First-principles data

formula, space group, method, remark, highest zone-center phonon frequency [cm⁻¹]
MnCo₄Pd, "P2/m, No. 10", GGA-PBEsol, without LO-TO splitting, 309